[DFT-r2SCAN] WSi2 (I4/mmm, no. 139), Mg_i diffusion: magnetic moment of Mg (in the lowest state) = 0.0 μB, relaxation volume (in the lowest state) = 22.4 Å³, shortest Mg-Si distance (in the lowest state) = 2.24 Å, shortest Mg-W distance (in the lowest state) = 2.49 Å
[PBEsol on r2SCAN geometries] GaAs (F-43m, no. 216), APB on (110), after sliding sideways from the ideal structure, under 3% compressive strain along the plane's normal, counting the work against that constant stress (remark: not checked against measurements): fault energy = 439 mJ/m²
[r2SCAN+rVV10] fluorosilicate glass (SiOF) with 7% F (modelled as Si36F8O68), reaction Si-O + HF → Si-F + H-O of one molecule with one Si-O bond, at one 1.63 Å bond picked for a low product, with the attacked Si bonded to 4 O, and the leaving O to 2 Si at an angle of 123° to the bond (remark: this method missed its lab check on reaction energies; the glass is a bond-switching model): free energy of reaction (each gas at 1 bar, 25 °C) = -0.19 eV, free energy of reaction (each gas at 1 bar, 400 °C) = 0.36 eV, free energy of reaction (each gas at 1 bar, 900 °C) = 1.07 eV
[HSE06+rVV10 on r2SCAN+rVV10 geometries] single rhodium atom on free-standing graphene with a divacancy whose 4 rim atoms alternate N, O, N, ... (remark: not checked against measurements; a trap on the path costs more to leave; leaving the opening costs more): barrier to pass through the sheet from where it lands = 0.07 eV
[ωB97M-V//r2SCAN+rVV10 with a CCSD(T) cluster correction] stepped H-terminated 4H-SiC(0001) surface with bilayer-high steps, reaction SiH4(g) + H* → SiH3* + H2(g) (exchange with a surface group; the molecule's Si atom gives one of its own H atoms to the leaving group, and takes the surface's) at a surface C atom at a step's edge, 2.62 nm² cell (remark: not checked against measurements): adsorption energy before reaction (negative if bound) = -0.25 eV, reaction energy (from the separated reactants to the separated products) = 0.33 eV, reaction energy (from the separated reactants to the adsorbed products, before desorption) = 0.29 eV, desorption energy of the gaseous product = 0.03 eV
[ωB97M-V/SMD//B3LYP-D4 with 12 explicit outer waters] [SnF2(OH)2]²⁻ dissolved in water, seesaw, singlet: total intrinsic atomic orbital charge on the outer waters = -0.58 e
[DFT-HSE06] wurtzite GaN co-doped with Mg (16.7% of cation sites) and Zr (16.7% of cation sites), stress-free, one quasi-random Ga32Mg8Zr8N48 cell (remark: not checked against measurements): static permittivity perpendicular to c (at fixed strain) = 10.40, static permittivity along c (at fixed strain) = 13.20
[ωB97M-V//ωB97X-D3(BJ)] YCl3⁻ + AsH3 dissociation channel of gas-phase YCl3(AsH3)⁻ (remark: not checked against measurements): dissociation energy at 0 K = 0.21 eV
[RPBE] Ta ad-cluster of 2 atoms on Cu(100), lowest form found, unreacted with the surface (remark: the same calculation in r2SCAN+rVV10 missed its lab check): binding energy per atom against isolated adatoms (positive if bound) = 1.12 eV, energy to detach one atom as an isolated adatom = 2.24 eV, energy per atom relative to the bulk metal = 2.54 eV, binding energy per atom against free atoms (positive if bound) = 4.94 eV
[HSE06-D3//r2SCAN+rVV10] In(NMe2)3 adsorbed on bare bixbyite In2O3(111), coverage 0.56 per nm², intact (remark: not checked against measurements; counts from the monomer, though the vapour can be largely dimers): adsorption energy (negative if bound) = -4.02 eV
[r2SCAN+rVV10] amorphous Al2O3 with 7.2 OH per nm², Ti atom (bonded to 4 Cl, and to 2 O of the surface) of intact adsorbed TiCl4, coverage 0.90 per nm² (remark: one small patch, and a learned potential made the glass; the surface is metastable, as it has a lower form): shortest bond length Ti-Cl = 2.20 Å, longest bond length Ti-Cl = 2.31 Å, shortest bond length Ti-O (to the surface) = 2.12 Å, longest bond length Ti-O (to the surface) = 2.45 Å, height above the adsorbate-free surface's top heavy atom = 0.0 Å
[r2SCAN-D4//ωB97X-D3(BJ)] the gas-phase dissociative ionization e⁻ + WBr3 → WBr2 + Br⁺ + 2 e⁻ (remark: not checked against measurements): thermochemical threshold energy at 0 K = 15.71 eV